First-principles data

formula & space group & theory & result \\
\hline
RbYbZrF$_7$ & Cmcm & r2SCAN & number of electrons in occupied 4d states per Zr atom 1.5; occupied Zr 4d band center relative to the valence band maximum -9.40 eV; number of electrons in occupied 2p states per F atom 5.6; occupied F 2p band center relative to the valence band maximum -8.43 eV \\
V$_3$SnC & Cmcm & r2SCAN & number of electrons in occupied 2p states per C atom 3.4; occupied C 2p band center relative to the Fermi level -4.43 eV \\